Simulation summary

Formula & Symmetry & Case & expt. & Functional & Remark & Result \\
\hline
orthorhombic AlInCu & No. 46 & - & - & PBEsol & - & R at 589 nm 79.87 %; extinction coefficient κ (λ = 589 nm) 6.212; 193 nm refractive index 0.457; extinction coefficient κ (λ = 193 nm) 2.033 \\
cubic PtAg$_{3}$ & No. 221 & - & - & BEEF-vdW & - & R at 589 nm 61.35 %; 589 nm refractive index 1.705; extinction coefficient κ (λ = 589 nm) 3.214; 193 nm refractive index 1.177; extinction coefficient κ (λ = 193 nm) 1.330 \\
tetragonal Ti$_{4}$P$_{5}$ & No. 87 & - & - & TPSS & - & R at 589 nm 51.25 %; 589 nm refractive index 3.684; extinction coefficient κ (λ = 589 nm) 2.878; 193 nm refractive index 1.595; extinction coefficient κ (λ = 193 nm) 2.035 \\
tetragonal Ag$_{4}$TeSe$_{5}$ & No. 87 & - & - & LAK & - & R at 589 nm 38.66 %; 589 nm refractive index 3.232; extinction coefficient κ (λ = 589 nm) 1.779; 193 nm refractive index 1.043; extinction coefficient κ (λ = 193 nm) 1.367 \\
hexagonal Zr$_{3}$Ti$_{3}$GaSb$_{2}$ & No. 189 & - & - & PBEsol & - & R at 589 nm 45.54 %; 589 nm refractive index 2.932; extinction coefficient κ (λ = 589 nm) 2.465; 193 nm refractive index 2.085; extinction coefficient κ (λ = 193 nm) 2.385 \\
Li2RuBr6 & R-3 & - & - & HLE16 & - & R at 589 nm 23.19 %; 589 nm refractive index 2.587; extinction coefficient κ (λ = 589 nm) 0.779; 193 nm refractive index 1.458; extinction coefficient κ (λ = 193 nm) 0.000 \\
ramsdellite-type TiO$_{2}$ & - & - & - & PBEsol & doubtful: two programs disagree under PBEsol & R at 589 nm 21.34 %; extinction coefficient κ (λ = 193 nm) 1.010 \\
Sc2In3AlN6 & P31m & O substituting for N (next to 3 In and 1 Sc), 16.7% O & - & r2SCAN & - & R at 589 nm 12.97 %; 589 nm refractive index 2.071; 193 nm refractive index 2.118; extinction coefficient κ (λ = 193 nm) 1.654 \\
cubic MgZrRhGa & No. 216 & - & - & MS0 & doubtful: the k-mesh, or the interpolation on it, may be too coarse & R at 589 nm 46.16 %; 589 nm refractive index 3.275; extinction coefficient κ (λ = 589 nm) 2.461 \\
tetragonal Pd$_{3}$Al & No. 127 & - & - & r2SCAN & - & R at 589 nm 61.84 %; 589 nm refractive index 3.253; 193 nm refractive index 1.368; extinction coefficient κ (λ = 193 nm) 1.480 \\
monoclinic AuCuS$_{4}$ & No. 13 & - & - & PBEsol & - & R at 589 nm 32.73 %; 589 nm refractive index 2.687; extinction coefficient κ (λ = 589 nm) 1.544; 193 nm refractive index 1.900; extinction coefficient κ (λ = 193 nm) 1.761 \\
cubic Mg$_{3}$CdTe$_{4}$ & No. 221 & - & - & PBEsol & - & R at 589 nm 36.58 %; 589 nm refractive index 4.027; extinction coefficient κ (λ = 589 nm) 0.357; 193 nm refractive index 1.212; extinction coefficient κ (λ = 193 nm) 2.583 \\
bcc Ag & - & - & Ag (Fm-3m): refractive index 0.06 (at 600 nm) & LDA & - & R at 589 nm 94.33 %; 589 nm refractive index 0.135; 193 nm refractive index 1.068; extinction coefficient κ (λ = 193 nm) 1.193 \\
AgAlS2 & P3m1 & Ca substituting for Ag, 25% Ca & - & LDA & - & R at 589 nm 22.11 %; 589 nm refractive index 2.768; extinction coefficient κ (λ = 589 nm) 0.136; 193 nm refractive index 2.164; extinction coefficient κ (λ = 193 nm) 2.061 \\
CuNCO & P21/m & - & - & HSE06+BSE & - & R at 589 nm 16.77 %; 589 nm refractive index 2.387 \\
O1-NiO$_{2}$ & No. 164 & boron-for-oxygen substitution, substituted fraction x = 1/18 & - & HLE16 & - & R at 589 nm 48.78 %; 589 nm refractive index 3.691; extinction coefficient κ (λ = 589 nm) 2.611; 193 nm refractive index 0.700; extinction coefficient κ (λ = 193 nm) 1.618 \\
Cd2Hg4S3Se3 & Cm & - & - & v2-sregTM & - & R at 589 nm 27.77 %; 589 nm refractive index 3.016; extinction coefficient κ (λ = 589 nm) 0.757; 193 nm refractive index 2.047; extinction coefficient κ (λ = 193 nm) 1.433 \\
Mn2CoIrNi5 & Cm & - & - & r2SCAN & - & R at 589 nm 63.38 %; 589 nm refractive index 3.035; 193 nm refractive index 1.071; extinction coefficient κ (λ = 193 nm) 1.982 \\
ilmenite FeTiO$_{3}$ & No. 148 & - & refractive index 2.7 (ilmenite, at 589 nm, in the basal plane) & PBEsol & - & R at 589 nm 27.20 %; 589 nm refractive index 2.870; extinction coefficient κ (λ = 589 nm) 0.891; 193 nm refractive index 1.928; extinction coefficient κ (λ = 193 nm) 1.202 \\
trigonal W$_{2}$Si & No. 162 & - & - & mBEEF & - & R at 589 nm 51.84 %; 589 nm refractive index 4.692; extinction coefficient κ (λ = 589 nm) 2.563; 193 nm refractive index 1.564; extinction coefficient κ (λ = 193 nm) 2.763 \\
tetragonal Rh$_{3}$CoAl$_{4}$ & No. 123 & - & - & r2SCAN & - & R at 589 nm 48.61 %; 589 nm refractive index 2.722; extinction coefficient κ (λ = 589 nm) 2.708; 193 nm refractive index 2.606; extinction coefficient κ (λ = 193 nm) 1.615 \\
cubic Ba$_{2}$TaNbO$_{6}$ & No. 225 & - & - & r2SCAN & - & R at 589 nm 15.94 %; 193 nm refractive index 2.374 \\
orthorhombic Cu$_{4}$In$_{4}$Se$_{7}$S & No. 44 & - & - & PBEsol & - & R at 589 nm 28.87 %; 589 nm refractive index 2.939; extinction coefficient κ (λ = 589 nm) 1.006; 193 nm refractive index 1.923; extinction coefficient κ (λ = 193 nm) 1.859 \\
cubic MgZrPdIn & No. 216 & - & - & r2SCAN+rVV10 & - & R at 589 nm 43.04 %; 589 nm refractive index 2.519; extinction coefficient κ (λ = 589 nm) 2.303; 193 nm refractive index 1.409; extinction coefficient κ (λ = 193 nm) 2.296 \\